When LiSr2Pd4As3 in No. 115 is calculated with r²SCAN, the Sr 4d partial density of states at the Fermi level per eV per Sr atom is 0.32, the Pd 4d partial density of states at the Fermi level per eV per Pd atom is 0.40, the As 4s partial density of states at the Fermi level per eV per As atom is 0.037 and the As 4p partial density of states at the Fermi level per eV per As atom is 0.57. We ran r²SCAN on AgTi4S8 in No. 166 and found that its Ag 4d partial density of states at the Fermi level per eV per Ag atom is 0.050, its Ti 3d partial density of states at the Fermi level per eV per Ti atom is 1.22 and its S 3p partial density of states at the Fermi level per eV per S atom is 0.11. We ran r²SCAN on Rh4Ge3Sb in No. 6 and found that its Rh 4d partial density of states at the Fermi level per eV per Rh atom is 0.33, its Ge 4s partial density of states at the Fermi level per eV per Ge atom is 0.032, its Ge 4p partial density of states at the Fermi level per eV per Ge atom is 0.22, its Sb 5s partial density of states at the Fermi level per eV per Sb atom is 0.027 and its Sb 5p partial density of states at the Fermi level per eV per Sb atom is 0.23. We ran r²SCAN on Ba2Si in No. 189 and found that its Ba 5d partial density of states at the Fermi level per eV per Ba atom is 0.013 and its Si 3p partial density of states at the Fermi level per eV per Si atom is 0.025. When TiTa3Ru4 in No. 47 is calculated with r²SCAN, the Ti 3d partial density of states at the Fermi level per eV per Ti atom is 0.71, the Ta 5d partial density of states at the Fermi level per eV per Ta atom is 0.97 and the Ru 4d partial density of states at the Fermi level per eV per Ru atom is 0.67. We ran r²SCAN on Rb3CoAg2H9 in No. 166 and found that its Co 3d partial density of states at the Fermi level per eV per Co atom is 0.75, its Ag 4d partial density of states at the Fermi level per eV per Ag atom is 0.31 and its H 1s partial density of states at the Fermi level per eV per H atom is 0.14. We ran r²SCAN on Fe5Ni7 in C2/m and found that its Fe 3d partial density of states at the Fermi level per eV per Fe atom is 0.54 and its Ni 3d partial density of states at the Fermi level per eV per Ni atom is 0.54. We ran r²SCAN on Ag3BiF8 in No. 3 and found that its Ag 4d partial density of states at the Fermi level per eV per Ag atom is 0.15, its Bi 6s partial density of states at the Fermi level per eV per Bi atom is 0.002, its Bi 6p partial density of states at the Fermi level per eV per Bi atom is 0.005 and its F 2p partial density of states at the Fermi level per eV per F atom is 0.024.